First-principles data

| compound | space group | case | functional | remark | result |
|---|---|---|---|---|---|
| wurtzite-structure GaN with 33.3% of its cation sites occupied by Nd | - | σ = 0, monodomain, single SQS configuration, Ga32Nd16N48 | DFT-HSE06 | the same calculation in r2SCAN+rVV10 missed its lab check | piezoelectric constant d33 11.9 pm/V; piezoelectric constant d31 -6.4 pm/V; piezoelectric constant d15 -8.6 pm/V; piezoelectric constant d33,f of a clamped film (along c) 5.74 pm/V |
| the reaction Si3H8* + Cl* → SiH3SiH2SiH2* + HCl* on Ni/Si-terminated NiSi(111) precovered with 6.9 Cl per nm² | - | 1.16 nm² cell | harmonic transition-state theory on optB88-vdW//rev-vdW-DF2 | the same calculation in rev-vdW-DF2 missed its lab check on clean surfaces' barriers; an adsorbed state may be short-lived; the layer rearranges into a higher form than its reference, and a lower one may exist; the surface itself rearranges | log10 of the forward rate constant in s⁻¹ (200 °C, per site at unit coverages) -1.6; log10 of the forward rate constant in s⁻¹ (300 °C, per site at unit coverages) 0.9; log10 of the forward rate constant in s⁻¹ (400 °C, per site at unit coverages) 2.6 |
| pristine (111) facet of Au | - | ordered monolayer of the phosphonic acid C11H25O4P (R-PO(OH)2 → RPO3H* + ½ H2, R = 11-hydroxyundecyl), molecules packed at 4.58 per nm², 1 to a cell | optB88-vdW on rev-vdW-DF2 geometries | this kind of calculation missed its lab check; such changes were mostly too negative; noisy by about 0.05 eV; without the herringbone reconstruction | change in work function on coating -0.87 eV |
| ZrB2 | P6/mmm | Ga at the Zr position (Ga_Zr) | RPBE on r²SCAN geometries | not checked against measurements; may not be converged with the cell's size | solution energy (against bulk Ga and bulk Zr) 4.99 eV |
| α-Al2O3(1-102) hydroxylated to 4.1 terminal OH and 4.1 bridging OH per nm² | - | etch step *Al + *OH + HI(g) → *Al-I + H2O(g) (HI turning OH into H2O), supercell cross-section 1.22 nm² | r²SCAN+rVV10 | - | change in the cell's outward dipole (after the step, with any gaseous product gone, from the surface before the step) -0.46 e Å |
| H-terminated Si(110) (apart from the reaction site) | - | band of the antisymmetric deformation of GeH3 bonded to Ge (2 modes per cell) at the reacting site after the step GeH4(g) → GeH3* + H* (at two bonded surface atoms (bare Ge and bare Ge)), supercell cross-section 1.3 nm² | DFT-PBEsol | not checked against measurements; the product may have lower forms; rough, from few k-points | infrared intensity (per cell, summed over both in-plane directions) 140 km/mol |
| Ni-for-Ti substitution at the coherent TiSi2(C54)(001)/O-terminated SiO2(α-quartz)(0001) interface | - | interfacial area of 0.59 nm² per solute, 1:1 surface-cell matching, rotated 0.1°, strains of -2.9% and -3.4% applied to SiO2, a the shortest and c the longest lattice axis | DFT-r2SCAN | this method missed its lab check; an idealized interface, with no sites tried inside the SiO2; the host has moments that may be an artifact; the conductor would break within itself first; the fracture surfaces are metastable; the bare oxygen-rich face may have a lower form | Rice-Wang change in the work of separation per solute atom (negative if embrittling) (solute on the TiSi2 fracture surface) -1.40 eV; change in the work of separation per area (solute on the TiSi2 fracture surface) -0.38 J/m² |
| amorphous In-Zn oxide (In:Zn = 1:2) | - | O atom (bonded to 2 In and 2 Zn; 3.30 Å from the defect) at an O vacancy (charge 0; the missing O was bonded to 2 In and 2 Zn; nearest metals In at 1.5 Å, Zn at 1.9 Å, Zn at 2.4 Å, In at 2.5 Å and Zn at 2.9 Å) | DFT-r2SCAN | such values missed their lab check; a learned potential made the glass; includes a lasting rearrangement of the glass | quadrupole coupling C_Q of ¹⁷O 1.94 MHz; field-gradient asymmetry η 0.47 |
| clean Y2O3(111) (bixbyite, space group Ia-3) | - | C atom (in C5HF6O2; bonded to 3 F and C; one of 2 alike) of reacted hexafluoroacetylacetone (enol) (split into C5HF6O2 (on Y) and H (on O)), adsorbate coverage of 0.52 per nm² | r²SCAN on r²SCAN+rVV10 geometries | other products may be lower; less sure, as electrons probably drifted into a level that the hole pulls down | Bader charge of C (with the core hole, counting its charge) 0.86 e; adsorbate's gain of Bader electrons with the core hole (which overstates the charge transfer) 0.21 |
| Ga-Zn-O in the amorphous phase (Ga:Zn at. ratio 1:5) | - | O atom (neighbours Ga at 1.87 Å (which has 4 O), Zn at 1.89 Å (3 O), Zn at 1.99 Å (4 O), Zn at 2.37 Å (4 O); 2.66 Å from the defect) at an O vacancy (charge +2; the missing O was bonded to 1 Ga and 2 Zn; nearest metals Zn at 2.2 Å, Zn at 2.3 Å, Ga at 2.7 Å, Ga at 3.1 Å and Zn at 3.3 Å) | LAK on r²SCAN geometries | such values missed their lab check; a learned potential made the glass; includes a lasting rearrangement of the glass | quadrupole coupling C_Q of ¹⁷O 3.46 MHz; field-gradient asymmetry η 0.38 |
| monoclinic ZrO2 | P21/c | Ge on Zr's site next to Sr on Zr's site, charge -2 | DFT-r2SCAN | such values missed their lab check | initial-state O 1s binding-energy shift from the perfect crystal (one atom 1.0 Å from the defect's centre) -0.70 eV; initial-state O 1s binding-energy shift from the perfect crystal (one atom 2.1 Å from the defect's centre) -0.06 eV; initial-state O 1s binding-energy shift from the perfect crystal (one atom 2.3 Å from the defect's centre) -0.06 eV; initial-state O 1s binding-energy shift from the perfect crystal (one atom 2.6 Å from the defect's centre) -0.67 eV; initial-state O 1s binding-energy shift from the perfect crystal (one atom 3.1 Å from the defect's centre) -0.26 eV; initial-state O 1s binding-energy shift from the perfect crystal (one atom 3.2 Å from the defect's centre) -0.54 eV |
| transition state of the gas-phase oxidative addition Rh(C2H4)(acac) + H2S → RhH(C2H4)(acac)(SH) | - | singlet path; acac: acetylacetonate | ωB97X-D3(BJ) | - | S-H distance (breaking bond) 1.86 Å; S-H Mayer bond order (breaking bond) 0.29; Rh-S distance (forming bond) 2.29 Å; Rh-S Mayer bond order (forming bond) 0.87; Rh-H distance (forming bond) 1.53 Å; Rh-H Mayer bond order (forming bond) 0.70 |
| a single Hf adatom on bare RuAl(110) | - | - | rev-vdW-DF2 | the same calculation in r2SCAN+rVV10 missed its lab check on metal adatoms | adsorption energy from the free atom (negative if bound) -7.034 eV |
| alpha-quartz SiO2 | P3221 | Ag on Si's site, net spin 1 μB at charge -2 and 0 μB at charge -3, in a metastable form at charge -2 | DFT-HSE06 | an unsure charge correction; such values missed their lab check | relaxation energy (charge -2, from the geometry of charge -3) 1.54 eV; relaxation energy (charge -3, from the geometry of charge -2) 1.40 eV |
| bare (100) surface of Si0.5Ge0.5, p(2×2) reconstructed with tilted dimers | - | etch step CHF3(g) → CHF2 (on 1 Ge) + F (on 1 Si) (CHF3 breaking its C-F bond), supercell cross-section 1.22 nm² | rev-vdW-DF2//r²SCAN+rVV10 | not checked against measurements; one random arrangement of the alloy | activation barrier (from the adsorbed state) 0.63 eV; transition-state energy (relative to the separated reactants) 0.41 eV; reverse barrier 2.32 eV; overall barrier (largest rise from any state to a later one) 0.63 eV |
| AlN | - | C at the N position complexed with Ca at the Al position (C_N–Ca_Al), charge +1, spin 1/2, about Cs symmetry, nucleus: N with 4 Al at 1.87 to 1.90 Å, 5.18 Å from the atom with the most spin | DFT-HSE06 | this charge is never the stable one | net p spin on the atom (in its PAW sphere) -0.034 electrons |
| bare (010)-oriented β-Ga2O3 surface | - | surface Ga atom (bonded to 3 O, and to Cl of the adsorbate; 0.1 Å below the adsorbate-free surface's top heavy atom; Ga-O 1.76 to 1.87 Å, Ga-adsorbate Cl 2.41 Å; one of 2 alike) beside reacted SiHCl3 (split into Cl2HSi (on Ga and O) and Cl (on Ga)), adsorbate coverage of 0.73 per nm² | HSE06 ΔSCF on r²SCAN+rVV10 geometries | its lab check passed, but had no case like this; the surface is metastable, as it has a lower form; other products may be lower | core-level Ga 2p3/2 binding-energy shift (relative to the substrate's own line) 0.17 eV |
| 3C-SiC | - | B at the Si position complexed with B at the Si position (B_Si–B_Si), 3C polytype, charge -1, Cs symmetry, local vibrational mode: the 3rd highest of 4, mostly of atoms other than the defect's B and B, in a phonon gap | DFT-r2SCAN | - | share of the mode's kinetic energy (on a C 1.76 Å from the defect's B, the higher in share of 2 such) 0.28; share of the mode's kinetic energy (on a C 1.76 Å from the defect's B, the lower in share of 2 such) 0.21; share of the mode's kinetic energy (on the defect's B with the longer distance to its nearest C) 0.06; share of the mode's kinetic energy (on a C 1.81 Å from the defect's B) 0.06; share of the mode's kinetic energy (on a C 1.67 Å from the defect's B) 0.03; share of the mode's kinetic energy (on a C 1.66 Å from the defect's B, the higher in share of 2 such) 0.03 |
| glassy TiO2 | - | reaction Ti-O + CH3OH → Ti-OCH3 + H-O of one molecule with one Ti-O bond, for one 1.84 Å Ti–O bond chosen for its low-energy transition state, attacked Ti coordinated by 6 O, leaving O by 2 Ti, Ti–O–Ti angle 101° | r²SCAN on r²SCAN+rVV10 geometries | not checked against measurements; a learned potential made the glass; other bonds change too; the search is unsure in glasses with a metal; includes a lasting rearrangement of the glass | energy of the molecule beside the bond before it reacts (relative to the free gas and the empty glass) 0.44 eV |
| tetragonal (P42/nmc) ZrO2 co-doped with 3.12 at.% Ba and 6.25 at.% Nb (cation basis) | - | zero pressure, one Zr29Nb2BaO64 SQS | HSE06 on r²SCAN+rVV10 geometries | not checked against measurements | highest filled level relative to the polar Pca21 phase's (aligned at the anions) -0.23 eV; lowest empty level relative to the polar Pca21 phase's (aligned at the anions) 0.17 eV |
| β-Si3N4(0001) with 6.0 NH2 and 6.0 NH per nm² | - | reaction N-H* + N-B(NH2)2* → (N)2B(NH2)* + NH3 (condensation; following N-H* + BCl3 → N-BCl2* + HCl and then N-BCl2* + NH3 → N-BCl(NH2)* + HCl and then N-BCl(NH2)* + NH3 → N-B(NH2)2* + HCl; the grafted B is bonded to one NH of the surface), 1.50 nm² cell | r²SCAN+rVV10 | - | length of the new B-N bond in the product 1.52 Å |
| ferroelectric orthorhombic HfO2 | - | C at the O position complexed with Y at the Hf position (C_O–Y_Hf), charge 0, spin 1/2, on the O site with 4 Hf at a mean 2.18 Å, about C1 symmetry, nucleus: Y with 7 O at 2.16 to 3.00 Å and 1 C at 2.59 Å, part of the defect, 2.59 Å from the atom with the most spin | DFT-HSE06 | the electron may be partly the host's own; the isotropic part lacks core polarization | principal ⁸⁹Y hyperfine value (smallest in size) -7.67 MHz; principal ⁸⁹Y hyperfine value (middle in size) -7.86 MHz; principal ⁸⁹Y hyperfine value (largest in size) -16.4 MHz |
| InGaZnO4:Re (R3m, 11.1% substitution on the In site, [Re] = 1.4×10²¹ cm⁻³) | - | periodically doped crystal, Ga and Zn segregated by layer, neutral dopants, cell held at the pristine r2SCAN size and shape, no spin-orbit interaction | DFT-r2SCAN | the same calculation in HSE06 missed its lab check | optical effective mass along c (undoped host with as many electrons in rigid bands) 0.519 m_e; optical effective mass perpendicular to c (undoped host with as many electrons in rigid bands) 0.444 m_e |
| hydroxylated wurtzite ZnO(0001), with 5.6 bridging OH per nm² | - | surface O atom (bonded to Zn, and to In of the adsorbate; 0.7 Å above the adsorbate-free surface's top heavy atom) beside the adsorbed product of the step O-H* + In(NMe2)3 → O-In(NMe2)2* + HNMe2, coverage 0.92 per nm² | r²SCAN+rVV10 | the slab has an unscreened polarization field; the product may have lower forms | bond length O-Zn 1.87 Å; bond length O-In (to the adsorbate) 1.98 Å |
| ordered In₀.₇₅Al₀.₂₅As | P-43m | Br incorporated on the As sublattice, alloy with ordered site occupancies | r²SCAN+rVV10 with HSE06 band edges | - | highest stable charge 2 e; lowest stable charge 0.00 e |
| amorphous mixed oxide of indium, gallium and zinc in the atomic proportions 3:1:2 | - | O atom (bonded to 3 In and 1 Ga; 3.52 Å from the defect) at interstitial H (charge -1; as H on metal; nearest metals Zn at 1.7 Å, In at 1.9 Å, In at 2.2 Å, In at 2.8 Å and In at 3.2 Å) | DFT-r2SCAN | such values missed their lab check; a learned potential made the glass; usually not the lowest form at this charge | quadrupole coupling C_Q of ¹⁷O 4.42 MHz; field-gradient asymmetry η 0.16 |
| Ga-Zn-O in the amorphous phase (Ga:Zn at. ratio 1:1) | - | H that isn't a hydroxyl's at an O vacancy holding one H (charge 0; with one electron trapped on metals) | LAK on r²SCAN geometries | not checked against measurements; a learned potential made the glass; such forms are almost never the stable ones; some sites may ionize in a larger cell; some sites aren't minima in HSE06 | isotropic ¹H hyperfine coupling (mean over the 12 sites where it's bonded to 1 Ga and 1 Zn) 67 MHz; isotropic ¹H hyperfine coupling (mean over the 9 sites where it's bonded to 2 Zn) 56 MHz |
| rhombohedral perovskite LaAlO3 | - | B at the O position (B_O) | DFT-HSE06 | - | highest stable charge 5 e; lowest stable charge -3 e |
| O vacancy near an interface of the HfO2/SiO2/Si(001) stack | - | 1.7 Å into a-SiO2 from interface 3, where SiO2 meets HfO2 (second interface), site with 2 bonds to Si | DFT-HSE06 | one site in one model; a metastable level; not converged with the cell's size; this method missed its lab check; includes rebonding | mass-weighted displacement ΔQ between the charge states (+2/+1) 7.8 amu^½ Å |
| In-Zn-O in the amorphous phase (In:Zn at. ratio 1:3) | - | O atom (bonded to 1 In and 3 Zn; 3.54 Å from the defect) at an O vacancy holding two H (charge 0; as two H on metals; the missing O was bonded to 1 In and 3 Zn; nearest metals In at 2.0 Å, Zn at 2.1 Å, Zn at 2.1 Å, Zn at 2.3 Å and In at 3.3 Å) | LAK on r²SCAN geometries | such values missed their lab check; a learned potential made the glass | quadrupole coupling C_Q of ¹⁷O 2.39 MHz |
| bixbyite Sc2O3 | - | Rh at the Sc position (Rh_Sc), substitutional site 8a, coordination number 6 with O ligands, mean bond length at the site 2.12 Å | G0W0 from r²SCAN + r²SCAN relaxation energies | less sure for a partly filled d or f shell; the host's gap may be too narrow; not converged with the cell's size; not checked against measurements | transition level above valence band (+1/0) 1.99 eV; transition level above valence band (0/-1) 4.38 eV |
| bond-breaking step RuCl2(CO)3* → RuCl(CO)3* + Cl* on chlorine-precovered ruthenium (0001), 3.9 Cl nm⁻² | - | cell cross-section 1.02 nm^2 | harmonic transition-state theory on optB88-vdW//rev-vdW-DF2 | the same calculation in rev-vdW-DF2 missed its lab check on clean surfaces' barriers; the layer rearranges into a higher form than its reference, and a lower one may exist; may be too fast, as any rise to the separated fragments isn't counted | log10 of the forward rate constant in s⁻¹ (200 °C) 10.3; log10 of the forward rate constant in s⁻¹ (300 °C) 10.6; log10 of the forward rate constant in s⁻¹ (400 °C) 10.8 |